Zr4AsSe2S3 [C2/m] by SevenNet-0 (machine-learned potential) -> formation energy -1.4 eV/atom
Sn<sub>2</sub>CrHf<sub>6</sub> [P-62m] by GGA-PBEsol -> formation energy -0.3 eV/atom
Sn<sub>5</sub>Se<sub>5</sub>S [C2/m] by r²SCAN -> formation energy -0.4 eV/atom
ordered Na<sub>0.25</sub>Li<sub>0.75</sub>H<sub>3</sub>Si<sub>2</sub>O<sub>6</sub> [P1] by MACE-MPA-0 (machine-learned potential) -> formation energy -2.2 eV/atom
chalcopyrite BeGeN<sub>2</sub> by HSE -> formation energy -0.7 eV/atom
Sn<sub>3</sub>Pt<sub>2</sub> [R-3c] by r²SCAN -> formation energy -0.5 eV/atom
Al<sub>2</sub>AgNi<sub>3</sub>Ti<sub>6</sub> [I4mm] by HSE (remark: doubtful: it includes the strain energy of another functional's geometry) -> formation energy -0.2 eV/atom
PdHf<sub>2</sub>H<sub>2</sub> [I4/mmm] by HSE (remark: doubtful: it includes the strain energy of another functional's geometry) -> formation energy -0.6 eV/atom
Cd<sub>4</sub>Y<sub>2</sub>Mg [C2/m] by r2SCAN+D3(BJ)-ATM -> formation energy -0.3 eV/atom
TaYN<sub>2</sub> [R-3m] by PET-OMat-S (machine-learned potential) -> formation energy -1.4 eV/atom
CrInCs<sub>2</sub>I<sub>6</sub> [Fm-3m] by MACE-MPA-0 (machine-learned potential) (remark: not the ground state) -> formation energy -1.0 eV/atom
Ga<sub>2</sub>Ti<sub>2</sub>Y<sub>2</sub>B [C2/m] by GGA-PBEsol -> formation energy -0.3 eV/atom
Hf4Zr2GaBi2 [Amm2] by MS1 (remark: doubtful: the cell isn't fully relaxed) -> formation energy -0.4 eV/atom
VHf<sub>6</sub>Sb<sub>2</sub> [P-62m] by WC (remark: doubtful: it includes the strain energy of another functional's geometry) -> formation energy -0.3 eV/atom
Ir<sub>5</sub>Co<sub>3</sub>Rh [Imm2] by MACE-MPA-0 (machine-learned potential) -> formation energy 0.0 eV/atom
RuPt7Al8 [Pm-3m] by LAK -> formation energy -0.9 eV/atom